- amorphous In-Ga-Zn-O (In:Ga:Zn = 3:2:1), In atom (neighbours O at 2.10, 2.13, 2.14 and 2.34 Å; H at 1.77 Å; nearest metal Zn at 2.93 Å; 1.77 Å from the defect) at an O vacancy holding one H (charge -1; as H on metal; the missing O was bonded to 2 In, 1 Ga and 1 Zn; nearest metals Ga at 1.6 Å, In at 2.1 Å, In at 2.2 Å, Zn at 2.9 Å and Zn at 3.0 Å): r2SCAN ΔSCF (remark: not checked against measurements; a learned potential made the glass; it may ionize in a larger cell; metals trap two of the electrons, and in HSE06 such forms are almost never as stable as charge +1; without the cell's charged background, about 0.2 eV higher per unit of positive charge) In 3d chemical shift in binding energy, referenced to the average of all In sites in the defect-free film -0.37 eV
- a-In-Ga-O (cation ratio In:Ga = 1:5), metal atom (of those within 4 Å) whose 1s level changes most at interstitial H (charge +1): r2SCAN ΔSCF (remark: not checked against measurements; a learned potential made the glass; without the cell's charged background, about 0.2 eV higher per unit of positive charge; some sites include a lasting rearrangement of the glass) ΔEB(In 3d) relative to the In average in the defect-free film (minimum of 8 In sites) -0.37 eV, In 3d BE shift vs. the defect-free film's In mean (highest of 8 sites occupied by In) 0.34 eV, ΔEB(In 3d) relative to the In average in the defect-free film (mean of the 3 sites coordinated to 5 O) 0.02 eV, ΔEB(In 3d) relative to the In average in the defect-free film (mean of the 5 sites coordinated to 6 O) -0.10 eV
- amorphous In-Ga-Zn oxide (In:Ga:Zn = 3:1:2), In atom (with a share of the trapped electrons; neighbours O at 2.11, 2.20, 2.21 and 2.27 Å; nearest metal In at 3.02 Å; 3.26 Å from the defect) at interstitial H (charge -1; as a hydroxyl; nearest metals Zn at 2.4 Å, Zn at 2.5 Å, Ga at 2.9 Å, Ga at 3.2 Å and In at 3.3 Å): r2SCAN ΔSCF (remark: not checked against measurements; a learned potential made the glass; it may ionize in a larger cell; metals trap two of the electrons, and in HSE06 such forms are almost never as stable as charge +1; includes a lasting rearrangement of the glass; without the cell's charged background, about 0.2 eV higher per unit of positive charge) In 3d chemical shift in binding energy, referenced to the average of all In sites in the defect-free film -0.44 eV
- amorphous In2O3 (a-In2O3), In atom (with a share of the trapped electrons; neighbours O at 2.11, 2.12, 2.15 and 2.35 Å; nearest metal In at 3.05 Å; 4.42 Å from the defect) at interstitial H (charge -1; as a hydroxyl; nearest metals In at 2.6 Å, In at 2.7 Å, In at 2.8 Å, In at 2.8 Å and In at 2.9 Å): LAK ΔSCF on r2SCAN geometries (remark: not checked against measurements; a learned potential made the glass; metals trap two of the electrons, and in HSE06 such forms are almost never as stable as charge +1; includes a lasting rearrangement of the glass; without the cell's charged background, about 0.2 eV higher per unit of positive charge) In 3d chemical shift in binding energy, referenced to the average of all In sites in the defect-free film -0.07 eV
- zinc-blende CdTe (F-43m), In on Cd's site next to a vacancy of Te, charge +1, atom: In with 3 Te at 3.11 Å, part of the defect: PBEsol ΔSCF on r2SCAN geometries (remark: such values missed their lab check, which had only other elements) In 3d XPS chemical shift vs. In on the Cd site (q = +1) -0.65 eV
- amorphous In-Ga-Zn-O (In:Ga:Zn = 2:1:3), In atom (with a share of the trapped electrons; neighbours O at 2.05, 2.18, 2.50 and 2.50 Å; nearest metal In at 2.72 Å; 1.36 Å from the defect) at an O vacancy holding one H (charge -1; as H on metal; the missing O was bonded to 2 In and 2 Zn; nearest metals In at 1.4 Å, In at 2.3 Å, Zn at 2.4 Å, Zn at 3.1 Å and Zn at 3.1 Å): LAK ΔSCF on r2SCAN geometries (remark: not checked against measurements; a learned potential made the glass; it may ionize in a larger cell; metals trap two of the electrons, and in HSE06 such forms are almost never as stable as charge +1; without the cell's charged background, about 0.2 eV higher per unit of positive charge) In 3d chemical shift in binding energy, referenced to the average of all In sites in the defect-free film -0.58 eV
- amorphous InGaZnO4 capped with amorphous SiO2 (model no. 2), In atom (bonded to 4 O at 2.03 to 2.22 Å; 2.9 Å from the defect's centre; 5.7 Å into the amorphous InGaZnO4 from the other interface) at an O vacancy with added Cl (charge +1; 6.4 Å into the amorphous InGaZnO4 from the interface) in a stack: r2SCAN ΔSCF on HSE06 geometries (remark: atoms' shifts narrowly missed their lab check; one small model of the interface; includes a wider rearrangement of the stack) In 3d core-level shift relative to the same atom in the defect-free structure -0.14 eV
- amorphous In-Zn oxide (In:Zn = 2:1), In atom (neighbours O at 2.03, 2.06, 2.09 and 2.10 Å; nearest metal Zn at 2.94 Å; 3.07 Å from the defect) at interstitial H (charge +1; as a hydroxyl; nearest metals In at 2.6 Å, In at 2.7 Å, In at 3.0 Å, In at 3.1 Å and In at 3.1 Å): LAK ΔSCF on r2SCAN geometries (remark: not checked against measurements; a learned potential made the glass; includes a lasting rearrangement of the glass; without the cell's charged background, about 0.2 eV higher per unit of positive charge) In 3d chemical shift in binding energy, referenced to the average of all In sites in the defect-free film -0.05 eV
- amorphous In-Ga oxide (In:Ga = 2:1), In atom (neighbours O at 2.06, 2.07, 2.29 and 2.39 Å; H at 1.72 Å; nearest metal In at 3.17 Å; 1.72 Å from the defect) at an O vacancy holding two H (charge 0; as two H on metals; the missing O was bonded to 2 In and 1 Ga; nearest metals Ga at 1.9 Å, In at 2.0 Å, In at 2.1 Å, In at 3.4 Å and In at 3.8 Å): LAK ΔSCF on r2SCAN geometries (remark: not checked against measurements; a learned potential made the glass; the structure isn't a minimum in HSE06; includes a lasting rearrangement of the glass) In 3d chemical shift in binding energy, referenced to the average of all In sites in the defect-free film -0.20 eV
- amorphous In-Ga-Zn-O (In:Ga:Zn = 1:4:1), In atom (neighbours O at 2.08, 2.16, 2.20, 2.34 and 2.43 Å; H at 1.84 Å; nearest metal Ga at 3.19 Å; 1.84 Å from the defect) at an O vacancy holding one H (charge -1; as H on metal; the missing O was bonded to 1 In, 2 Ga and 1 Zn; nearest metals Zn at 2.1 Å, In at 2.2 Å, Ga at 2.2 Å, Ga at 2.8 Å and Zn at 3.1 Å): LAK ΔSCF on r2SCAN geometries (remark: not checked against measurements; a learned potential made the glass; it may ionize in a larger cell; metals trap two of the electrons, and in HSE06 such forms are almost never as stable as charge +1; without the cell's charged background, about 0.2 eV higher per unit of positive charge) In 3d chemical shift in binding energy, referenced to the average of all In sites in the defect-free film -0.67 eV
- amorphous In-Ga-Zn-O (In:Ga:Zn = 2:1:1), In atom (with a share of the trapped electrons; neighbours O at 2.13, 2.18, 2.23 and 2.28 Å; H at 2.10 Å; nearest metal In at 3.02 Å; 1.98 Å from the defect) at an O vacancy holding one H (charge -1; as H on metal; the missing O was bonded to 2 In and 1 Ga; nearest metals In at 2.0 Å, In at 2.1 Å, Ga at 2.1 Å, Zn at 2.7 Å and Zn at 3.2 Å): LAK ΔSCF on r2SCAN geometries (remark: not checked against measurements; a learned potential made the glass; it may ionize in a larger cell; metals trap two of the electrons, and in HSE06 such forms are almost never as stable as charge +1; without the cell's charged background, about 0.2 eV higher per unit of positive charge) In 3d chemical shift in binding energy, referenced to the average of all In sites in the defect-free film -0.35 eV
- a-In-Ga-O (cation ratio In:Ga = 1:1), nearest metal to an H on metal at an O vacancy holding one H (charge +1): r2SCAN ΔSCF (remark: not checked against measurements; a learned potential made the glass; without the cell's charged background, about 0.2 eV higher per unit of positive charge; some sites aren't minima in HSE06; some sites include a lasting rearrangement of the glass) site-averaged In 3d CLS (7 In sites, site BE minus mean In BE in the defect-free film) 0.22 eV, ΔEB(In 3d) relative to the In average in the defect-free film (minimum of 7 In sites) -0.15 eV, In 3d BE shift vs. the defect-free film's In mean (highest of 7 sites occupied by In) 0.52 eV, chemical shift of the In 3d binding energy with respect to its average in the defect-free film, averaged over the 3 In atoms bound to 4 O and 1 H 0.32 eV, chemical shift of the In 3d binding energy with respect to its average in the defect-free film, averaged over the 3 In atoms bound to 5 O and 1 H 0.07 eV
- a-In-Ga-O (cation ratio In:Ga = 1:2), In atom (with a share of the trapped electrons; neighbours O at 2.12, 2.14 and 2.16 Å; nearest metal Ga at 2.74 Å; 1.78 Å from the defect) at an O vacancy (charge 0; the missing O was bonded to 2 In and 1 Ga; nearest metals In at 1.8 Å, Ga at 1.8 Å, In at 2.5 Å, Ga at 3.6 Å and Ga at 3.6 Å): r2SCAN ΔSCF (remark: not checked against measurements; a learned potential made the glass) In 3d chemical shift in binding energy, referenced to the average of all In sites in the defect-free film 0.03 eV
- amorphous In-Ga-Zn oxide (In:Ga:Zn = 5:1:6), nearest metal to an H on metal at an O vacancy holding one H (charge +1): r2SCAN ΔSCF (remark: not checked against measurements; a learned potential made the glass; without the cell's charged background, about 0.2 eV higher per unit of positive charge; some sites include a lasting rearrangement of the glass) site-averaged In 3d CLS (7 In sites, site BE minus mean In BE in the defect-free film) 0.17 eV, ΔEB(In 3d) relative to the In average in the defect-free film (minimum of 7 In sites) -0.01 eV, In 3d BE shift vs. the defect-free film's In mean (highest of 7 sites occupied by In) 0.33 eV, site-averaged Zn 2p CLS (8 Zn sites, site BE minus mean Zn BE in the defect-free film) 0.27 eV, ΔEB(Zn 2p) relative to the Zn average in the defect-free film (minimum of 8 Zn sites) 0.07 eV, Zn 2p BE shift vs. the defect-free film's Zn mean (highest of 8 sites occupied by Zn) 0.45 eV
- amorphous In-Ga-Zn oxide (In:Ga:Zn = 2:3:1), In atom (neighbours O at 2.13, 2.18, 2.22, 2.25 and 2.41 Å; H at 1.90 Å; nearest metal Zn at 3.20 Å; 1.9 Å from the defect) at interstitial H (charge -1; as H on metal; nearest metals In at 1.9 Å, In at 2.0 Å, Ga at 3.0 Å, Ga at 3.2 Å and In at 3.4 Å): r2SCAN ΔSCF (remark: not checked against measurements; a learned potential made the glass; the structure isn't a minimum in HSE06; usually not the lowest form at this charge; without the cell's charged background, about 0.2 eV higher per unit of positive charge) In 3d chemical shift in binding energy, referenced to the average of all In sites in the defect-free film 0.03 eV
- non-crystalline HfO2 layer over a non-crystalline In3GaZn2O8 underlayer, In atom (bonded to 4 O at 2.06 to 2.35 Å and 1 In at 2.82 Å; 2.0 Å from the defect's centre; 3.8 Å into the amorphous In3GaZn2O8 from the interface) at an O vacancy (charge 0; 4.0 Å into the amorphous In3GaZn2O8 from the interface) in a stack: PBEsol ΔSCF on HSE06 geometries (remark: atoms' shifts narrowly missed their lab check; one small model of the interface; includes a wider rearrangement of the stack; atoms move off their sites; the defect has rebonded away from its first site) ΔBE(In 3d) vs. the interior mean of defect-free amorphous In3GaZn2O8 -0.05 eV, initial-state part of ΔEB(In 3d) w.r.t. the mean EB of interior sites in amorphous In3GaZn2O8 with the defect absent 0.36 eV, final-state shift ΔEFS(In 3d) vs. the mean line inside a-In3GaZn2O8 without the defect -0.41 eV
- amorphous InGaZnO4 (cooled at 270 K/ps), In atom (neighbours O at 2.07, 2.13, 2.15, 2.17 and 2.17 Å; nearest metal Ga at 3.08 Å; 3.81 Å from the defect) at interstitial H (charge +1; as a hydroxyl; nearest metals Zn at 2.6 Å, In at 2.6 Å, In at 2.7 Å, Zn at 2.9 Å and Ga at 3.2 Å): r2SCAN ΔSCF (remark: not checked against measurements; a learned potential made the glass; includes a lasting rearrangement of the glass; without the cell's charged background, about 0.2 eV higher per unit of positive charge) In 3d chemical shift in binding energy, referenced to the average of all In sites in the defect-free film 0.36 eV
- non-crystalline HfO2 layer over a non-crystalline InGa3Zn2O8 underlayer, In atom (bonded to 5 O at 2.05 to 2.26 Å; 2.3 Å from the defect's centre; 1.3 Å into the amorphous InGa3Zn2O8 from the interface) at an O vacancy with added 2 F (charge 0; 0.3 Å into the amorphous HfO2 from the interface) in a stack: r2SCAN ΔSCF on HSE06 geometries (remark: atoms' shifts narrowly missed their lab check; one small model of the interface) ΔBE(In 3d) vs. the interior mean of defect-free amorphous InGa3Zn2O8 -0.13 eV
- amorphous In-Ga-Zn-O (In:Ga:Zn = 2:1:2), In atom (neighbours O at 2.15, 2.18, 2.19, 2.20, 2.22 and 2.41 Å; nearest metal In at 3.09 Å), defect-free quenched configuration #7: HSE06 ΔSCF on r2SCAN geometries (remark: not checked against measurements; a learned potential made the glass) In 3d chemical shift in binding energy, referenced to the average of all In sites in the defect-free film 0.32 eV
- amorphous Al2O3 film on bixbyite-phase In2O3(001), In atom (bonded to 5 O at 2.14 to 2.33 Å and 1 In at 2.88 Å; 3.9 Å from the defect's centre; 1.3 Å into the bixbyite In2O3 from the interface) at an O vacancy with 2 N in place of 2 O beside it (charge +4; 0.9 Å into the amorphous Al2O3 from the interface) in a stack: HSE06 ΔSCF (remark: atoms' shifts narrowly missed their lab check; one small model of the interface; includes a wider rearrangement of the stack; atoms move off their sites) core-level In 3d binding-energy shift (relative to the mean line inside the bixbyite In2O3 without the defect) 1.19 eV
- amorphous In-Ga-Zn oxide (In:Ga:Zn = 10:1:1), In atom (neighbours O at 2.05, 2.06, 2.11, 2.15 and 2.30 Å; nearest metal In at 3.30 Å; 3.4 Å from the defect) at interstitial H (charge +1; as a hydroxyl; nearest metals Ga at 2.4 Å, In at 2.6 Å, In at 2.8 Å, In at 2.9 Å and Zn at 3.2 Å): r2SCAN ΔSCF (remark: not checked against measurements; a learned potential made the glass; includes a lasting rearrangement of the glass; without the cell's charged background, about 0.2 eV higher per unit of positive charge) In 3d chemical shift in binding energy, referenced to the average of all In sites in the defect-free film -0.12 eV
- amorphous In-Ga-Zn-O (In:Ga:Zn = 1:2:1), In atom (with a share of the trapped electrons; neighbours O at 2.11, 2.25, 2.40 and 2.42 Å; nearest metal Ga at 2.63 Å; 1.39 Å from the defect) at an O vacancy with one H 3.9 Å away (charge -1; as H on metal; the missing O was bonded to 1 In and 2 Ga; the metals nearest to the vacant site are In at 1.4 Å, Ga at 1.7 Å, Zn at 2.2 Å, Ga at 2.8 Å and Zn at 3.6 Å): HSE06 ΔSCF on r2SCAN geometries (remark: not checked against measurements; a learned potential made the glass; metals trap two of the electrons, and in HSE06 such forms are almost never as stable as charge +1; without the cell's charged background, about 0.2 eV higher per unit of positive charge) In 3d chemical shift in binding energy, referenced to the average of all In sites in the defect-free film 0.14 eV
- non-crystalline Al2O3 layer over a non-crystalline In3GaZn2O8 underlayer, In atom (bonded to 5 O at 2.08 to 2.24 Å; 2.5 Å from the defect's centre; 7.0 Å into the amorphous In3GaZn2O8 from the other interface) at an O vacancy with added 2 H (charge +4; 6.8 Å into the amorphous In3GaZn2O8 from the interface) in a stack: HSE06 ΔSCF (remark: atoms' shifts narrowly missed their lab check; one small model of the interface; includes a wider rearrangement of the stack; an unsure alignment; the passivant doesn't stay bonded at the defect; the defect has rebonded away from its first site) ΔBE(In 3d) vs. the interior mean of defect-free amorphous In3GaZn2O8 1.04 eV
- amorphous In-Ga-Zn-O (In:Ga:Zn = 1:1:2), metal with a share of the trapped electrons at an O vacancy (charge 0): r2SCAN ΔSCF (remark: not checked against measurements; a learned potential made the glass; some sites may ionize in a larger cell; some sites aren't minima in HSE06; some sites include a lasting rearrangement of the glass) site-averaged In 3d CLS (17 In sites, site BE minus mean In BE in the defect-free film) -0.27 eV, ΔEB(In 3d) relative to the In average in the defect-free film (minimum of 17 In sites) -0.76 eV, In 3d BE shift vs. the defect-free film's In mean (highest of 17 sites occupied by In) -0.05 eV, intersite spread in the chemical shift of the In 3d photoelectron binding energy (1σ, restricted to the 17 sites where that atom is In) 0.20 eV, ΔEB(In 3d) relative to the In average in the defect-free film (mean of the 12 sites coordinated to 4 O) -0.29 eV, ΔEB(In 3d) relative to the In average in the defect-free film (mean of the 3 sites coordinated to 5 O) -0.17 eV